DFT results

scalar-relativistic PBE0 run on neutral As atom interacting with a neutral Se atom in vacuum, lowest-energy state found, with respect to the isolated atoms (remark: not checked against measurements) finished: E_int at R = 1.2 Å = 51.41 eV, E_int at R = 1.3 Å = 32.29 eV, E_int at R = 1.4 Å = 19.38 eV, E_int at R = 1.5 Å = 10.70 eV, E_int at R = 1.6 Å = 4.953 eV, E_int at R = 1.8 Å = -1.081 eV
scalar-relativistic Hartree-Fock run on an isolated pair of neutral F atoms, lowest electronic state found, relative to the separate atoms (remark: not checked against measurements) finished: E_int at R = 0.3 Å = 863.0 eV, E_int at R = 0.35 Å = 597.1 eV, E_int at R = 0.4 Å = 418.8 eV, E_int at R = 0.45 Å = 295.9 eV, E_int at R = 0.5 Å = 212.0 eV, E_int at R = 0.6 Å = 111.0 eV
scalar-relativistic ωB97M-V run on neutral Y atom interacting with a neutral Re atom in vacuum, lowest-energy state found, with respect to the isolated atoms (remark: not checked against measurements; lacks spin-orbit coupling, which matters here) finished: E_int at R = 1.1 Å = 136.8 eV, E_int at R = 1.2 Å = 84.21 eV, E_int at R = 1.3 Å = 51.45 eV, E_int at R = 1.4 Å = 30.85 eV, E_int at R = 1.5 Å = 17.98 eV, E_int at R = 1.6 Å = 10.12 eV
scalar-relativistic r²SCAN run on neutral F atom interacting with a neutral Tc atom in vacuum, lowest-energy state found, with respect to the isolated atoms (remark: not checked against measurements; r2SCAN's free Tc atom has a configuration that isn't the lowest in CCSD(T)) finished: E_int at R = 1.4 Å = 1.648 eV, E_int at R = 1.5 Å = -1.509 eV, E_int at R = 1.6 Å = -3.273 eV
scalar-relativistic PBE0 run on neutral Ti atom interacting with a neutral Te atom in vacuum, lowest-energy state found, with respect to the isolated atoms (remark: not checked against measurements) finished: E_int at R = 0.25 Å = 11589.0 eV, E_int at R = 0.3 Å = 7463.4 eV, E_int at R = 0.35 Å = 5035.9 eV, E_int at R = 0.4 Å = 3535.0 eV, E_int at R = 0.45 Å = 2569.3 eV, E_int at R = 0.5 Å = 1909.9 eV
scalar-relativistic PBE0 run on neutral Y atom interacting with a neutral Pt atom in vacuum, lowest-energy state found, with respect to the isolated atoms (remark: not checked against measurements; lacks spin-orbit coupling, which matters here) finished: E_int at R = 1.8 Å = -0.348 eV, E_int at R = 2 Å = -3.906 eV
scalar-relativistic ωB97M-V run on neutral As atom interacting with a neutral Ir atom in vacuum, lowest-energy state found, with respect to the isolated atoms (remark: not checked against measurements; lacks spin-orbit coupling, which matters here) finished: E_int at R = 1 Å = 197.6 eV, E_int at R = 1.1 Å = 123.3 eV, E_int at R = 1.2 Å = 75.60 eV, E_int at R = 1.3 Å = 45.35 eV, E_int at R = 1.4 Å = 26.24 eV, E_int at R = 1.5 Å = 14.14 eV
scalar-relativistic LDA run on an isolated pair of neutral Hf and W atoms, lowest electronic state found, relative to the separate atoms (remark: not checked against measurements; lacks spin-orbit coupling, which matters here) finished: E_int at R = 1.8 Å = -1.616 eV, E_int at R = 2 Å = -4.601 eV, E_int at R = 2.2 Å = -5.003 eV
scalar-relativistic r²SCAN run on an isolated pair of neutral Mn and Br atoms, lowest electronic state found, relative to the separate atoms (remark: not checked against measurements) finished: E_int at R = 1.2 Å = 45.06 eV, E_int at R = 1.3 Å = 28.15 eV, E_int at R = 1.4 Å = 17.16 eV, E_int at R = 1.5 Å = 9.914 eV, E_int at R = 1.6 Å = 5.114 eV, E_int at R = 1.8 Å = -0.076 eV
scalar-relativistic MP2 run on neutral Rh atom interacting with a neutral Te atom in vacuum, lowest-energy state found, with respect to the isolated atoms (remark: not checked against measurements; far from CCSD(T), as second order isn't enough) finished: E_int at R = 1.6 Å = 14.01 eV
scalar-relativistic LDA run on neutral Si atom interacting with a neutral S atom in vacuum, lowest-energy state found, with respect to the isolated atoms (remark: not checked against measurements) finished: E_int at R = 0.9 Å = 88.10 eV, E_int at R = 1 Å = 58.63 eV, E_int at R = 1.1 Å = 37.26 eV, E_int at R = 1.2 Å = 21.60 eV, E_int at R = 1.3 Å = 10.59 eV, E_int at R = 1.4 Å = 3.206 eV
scalar-relativistic CCSD(T) run on neutral P atom interacting with a neutral Xe atom in vacuum, lowest-energy state found, with respect to the isolated atoms (remark: not checked against measurements) finished: E_int at R = 0.5 Å = 1491.6 eV, E_int at R = 0.6 Å = 894.5 eV, E_int at R = 0.7 Å = 544.6 eV, E_int at R = 0.8 Å = 344.1 eV, E_int at R = 0.9 Å = 229.0 eV, E_int at R = 1 Å = 158.2 eV